Y2CoNi4Si3 (P-4m2, no. 115) / r2SCAN / reflectance R at λ = 589 nm 55.77 % / index of refraction at 589 nm 2.571 / extinction coefficient κ (λ = 589 nm) 3.240 / index of refraction at 193 nm 1.808 / extinction coefficient κ (λ = 193 nm) 1.775
As2SSe2 (C2/m, no. 12), at 1 gigapascals / HSE06+D3(BJ) / reflectance R at λ = 589 nm 47.02 % / index of refraction at 589 nm 4.930 / extinction coefficient κ (λ = 589 nm) 1.435 / index of refraction at 193 nm 1.224 / extinction coefficient κ (λ = 193 nm) 2.132 [measured: As2SSe2 (amorphous) at ambient pressure: refractive index = 2.7 (at 1550 nm)]
CsIrF6 (R-3m, no. 166) / PBEsol / reflectance R at λ = 589 nm 9.661 % / index of refraction at 589 nm 1.902 / extinction coefficient κ (λ = 589 nm) 0.000 / index of refraction at 193 nm 2.317 / extinction coefficient κ (λ = 193 nm) 0.393
Hf3In2 (R-3m, no. 166), at 2 gigapascals / r2SCAN / reflectance R at λ = 589 nm 50.62 % / index of refraction at 589 nm 3.491 / extinction coefficient κ (λ = 589 nm) 2.847 / index of refraction at 193 nm 1.434 / extinction coefficient κ (λ = 193 nm) 2.301
Cu3AsS4 (Pc, no. 7) / r2SCAN / reflectance R at λ = 589 nm 16.54 % / index of refraction at 589 nm 2.233 / extinction coefficient κ (λ = 589 nm) 0.500 / index of refraction at 193 nm 2.332 / extinction coefficient κ (λ = 193 nm) 1.625 [measured: Cu3AsS4 (enargite, Pmn21): refractive index = 3.14 (greatest principal value)]
TiMn4Al (F-43m), -4.5% biaxial strain in the (111) plane, other dimensions held / PBEsol / reflectance R at λ = 589 nm 64.89 % / index of refraction at 589 nm 3.308 / extinction coefficient κ (λ = 589 nm) 4.373 / index of refraction at 193 nm 1.142 / extinction coefficient κ (λ = 193 nm) 2.536
molybdenum trioxide (P6/mmm, no. 191) / r2SCAN / reflectance R at λ = 589 nm 37.05 % / index of refraction at 589 nm 3.900 / extinction coefficient κ (λ = 589 nm) 0.878 / index of refraction at 193 nm 2.549 / extinction coefficient κ (λ = 193 nm) 1.862 [measured: MoO3 (Pnma): refractive index = 2.3]
RhNi2Cu5 (C2/m, no. 12) / PBEsol / reflectance R at λ = 589 nm 64.63 % / index of refraction at 589 nm 2.435 / extinction coefficient κ (λ = 589 nm) 3.967 / index of refraction at 193 nm 1.247 / extinction coefficient κ (λ = 193 nm) 1.866
AuCu3 (Pmm2, no. 25) / WC / reflectance R at λ = 589 nm 68.09 % / index of refraction at 589 nm 1.633 / extinction coefficient κ (λ = 589 nm) 3.680 / index of refraction at 193 nm 1.288 / extinction coefficient κ (λ = 193 nm) 1.414
antiperovskite Sr3SnO, ε_biax = -1% in the (001) plane / EV93 / reflectance R at λ = 589 nm 35.40 % / index of refraction at 589 nm 3.221 / extinction coefficient κ (λ = 589 nm) 1.458 / index of refraction at 193 nm 0.865 / extinction coefficient κ (λ = 193 nm) 1.395
LaPtPO (P4/nmm) / PBEsol / reflectance R at λ = 589 nm 27.43 % / index of refraction at 589 nm 3.171 / extinction coefficient κ (λ = 589 nm) 0.282 / index of refraction at 193 nm 2.246 / extinction coefficient κ (λ = 193 nm) 1.607
Hf3NbAl12 (Im-3m, no. 229), lattice fixed to that of Ti3NbAl12 / OFR2 / reflectance R at λ = 589 nm 49.86 % / index of refraction at 589 nm 2.473 / extinction coefficient κ (λ = 589 nm) 2.769 / index of refraction at 193 nm 1.223 / extinction coefficient κ (λ = 193 nm) 2.902